{"formula": "cubic intermetallic YbPt4Hg", "sg": "#216", "xc": "DFT (r2SCAN)", "wavelength at the reflectance minimum [nm]": 700, "R_min at the reflectivity dip [%]": 50}
{"formula": "tetragonal intermetallic LaMg2Sn2", "sg": "#123", "xc": "DFT (r2SCAN)", "wavelength at the reflectance minimum [nm]": 430, "R_min at the reflectivity dip [%]": 48}
{"formula": "rhombohedral intermetallic Li8Pb3", "sg": "#166", "xc": "DFT (r2SCAN)", "wavelength at the reflectance minimum [nm]": 540, "R_min at the reflectivity dip [%]": 30}
{"formula": "tetragonal strontium technetium manganese phosphide (SrTcMnP2)", "sg": "#119", "xc": "DFT (r2SCAN)", "wavelength at the reflectance minimum [nm]": 400, "R_min at the reflectivity dip [%]": 34}
{"formula": "monoclinic barium silver oxide (Ba3AgO)", "sg": "#12", "xc": "r2SCAN+rVV10", "wavelength at the reflectance minimum [nm]": 500, "R_min at the reflectivity dip [%]": 27}
{"formula": "tetragonal intermetallic Zr2CoRu", "sg": "#123", "xc": "DFT (r2SCAN)", "wavelength at the reflectance minimum [nm]": 620, "R_min at the reflectivity dip [%]": 47}
{"formula": "Hf2Pt2Cu2InAl", "sg": "P-4m2", "xc": "DFT (r2SCAN)", "wavelength at the reflectance minimum [nm]": 440, "R_min at the reflectivity dip [%]": 39}
{"formula": "orthorhombic ScSeTe", "sg": "#63", "xc": "r2SCAN+rVV10", "wavelength at the reflectance minimum [nm]": 410, "R_min at the reflectivity dip [%]": 31}